Q: What does r2SCAN meta-GGA give for rhombohedral Na3LiGa3Ge3O12(OH) (R3c)?
A: The crystallographic density D_x is 3.26 g/cm3, the energy relative to the most stable decomposition products is 26 meV/atom and the cohesive energy is 4.61 eV/atom.